First-principles data

O dangling bond (back-bonded to two Hf atoms) with added H near the amorphous HfO2/monolayer MoS2 interface, 1.4 Å from interface 2 on the amorphous HfO2 side by HSE06+D3(BJ) (remark: one site in one model; a lower structure may be missing; not checked against measurements) → binding energy (positive if bound) relative to interstitial H 5.4 Å into the amorphous HfO2 (Fermi level at the VBM of monolayer MoS2) 0.13 eV, binding energy (positive if bound) relative to interstitial H 5.4 Å into the amorphous HfO2 (Fermi level at mid-gap of monolayer MoS2) 0.80 eV, binding energy (positive if bound) relative to interstitial H 5.4 Å into the amorphous HfO2 (Fermi level at the CBM of monolayer MoS2) 0.80 eV